DFT results

- substrate-free Hf₀.₅Zr₀.₅O₂ film 7 cation layers thick, cut parallel to the (112) plane of the tetragonal P42/nmc crystal, Miller indices referred to a 3.6 × 3.6 × 5.2 Å cell, alternating Hf and Zr planes, clean surface: r²SCAN+rVV10 (remark: not checked against measurements; it may have no barrier to the lower form; only metastable) mean bond length of O bound to 2 cations (at the face with the higher vacuum level) 2.01 Å, mean Bader charge of O bound to 2 cations (at the face with the higher vacuum level) -1.25 e, mean bond length of O bound to 3 cations (at the face with the higher vacuum level) 2.11 Å, mean Bader charge of O bound to 3 cations (at the face with the higher vacuum level) -1.31 e
- nonpolar o-phase (Pbcn) HfO₂ (011) film with 8 layers of metal ions and vacuum on both sides, planes indexed using lattice constants 4.9, 5.7, 5.2 Å, after adsorption of 3 H₂O on each face of the 38 Å² cell: r²SCAN+rVV10 (remark: not checked against measurements) mean bond length of O bound to 2 cations (at the surface) 1.98 Å, mean Bader charge of O bound to 2 cations (at the surface) -1.28 e, mean bond length of O bound to 3 cations (at the surface) 2.10 Å, mean Bader charge of O bound to 3 cations (at the surface) -1.33 e, mean bond length of OH bound to 1 cation (at the surface) 2.07 Å, mean Bader charge of OH bound to 1 cation (at the surface) -0.69 e